Calculations on the (100) surface of CrB-type YSi (Cmcm) (8.6 Å film) with PET-OMAD-S (machine-learned potential) yield a surface energy of 1.53 J/m2.
Calculations on Zn_Ge (site 1 of 2) in germanium (P6₃/mmc, No. 194) (sublattice concentration 1/36) with DFT (LDA) yield a density of states within about 0.4 eV of the Fermi level of 0.462 states/eV per atom.
With DFT (PBE), we obtain for a (100)-oriented surface of WCoSi (Pnma, No. 62) (6.0 Å slab) a work function of 4.53 eV.
Calculations on CeCuBi (F-43m, No. 216) with DFT (PBE) yield a net magnetic moment of 0.28 μB/atom.
Calculations on neutral Na_Sb in NaAg₂SbS₄ (I-42m, No. 121) (supercell size: 32 atoms) with DFT (PBE) yield a mean outward shift of the defect site's first shell of neighbours of 0.279 Å and a largest shift of a host atom of 0.453 Å.
Calculations on Ca₂TiMn₂O₈ (C2/m, No. 12) with DFT (PBEsol) yield a mean distance from Mn to its 6 nearest neighbours of 1.912 Å and a mean distance from Ti to its 6 nearest neighbours of 1.955 Å.
With DFT (r2SCAN), we obtain for As_Si (site 9 of 9) in CSi₃ (Pm, No. 6) (sublattice concentration 1/18) (remark: doubtful: it includes the strain energy of another functional's geometry) a substitution energy of 1.18 eV.
Calculations on ordered Ga₀.₈Al₀.₂As (Cm, No. 8) with DFT (PBE) (remark: doubtful) yield a density of 4.774 g/cm³.